Relaxed structures from a DFT study of the aqueous cleavage of the Ga-O bond of Ga(OH)2(H2O)-OGa(OH)2(H2O) (a cluster model of Ga2O3) by NH3; 3 further explicit waters

They can include metastable forms and fragments. Learned potentials proposed many of the starting structures.

An intermediate (2 Ga, 17 H, 1 N and 10 O atoms, singlet), relaxed in B3LYP-D4 in a continuum of water:
30
pbc="F F F"
O 2.622 -0.931 0.701
Ga 1.209 -1.973 0.093
O 1.58 -3.183 -1.246
O 0.294 -2.651 1.572
O 0.037 -0.697 -0.682
Ga -1.628 0.024 -0.008
O -1.726 1.856 0.391
O -2.983 -1.22 0.223
O 1.251 1.17 -2.151
N -2.213 0.422 -1.968
O -0.916 -0.312 1.962
O 0.706 2.819 -0.062
O 1.397 1.085 2.062
H 3.287 -1.445 1.182
H 2.257 -3.821 -0.976
H -0.284 -3.391 1.334
H -1.806 1.994 1.346
H -0.251 2.554 0.079
H -2.995 -1.571 1.124
H 0.514 -0.058 -1.284
H 1.155 1.872 -1.458
H -3.155 0.821 -2.007
H -1.586 1.089 -2.426
H -2.22 -0.424 -2.544
H -0.102 0.256 2.088
H -0.565 -1.247 1.987
H 2.205 1.017 -2.228
H 0.724 3.787 -0.086
H 1.264 1.776 1.378
H 1.926 0.381 1.604
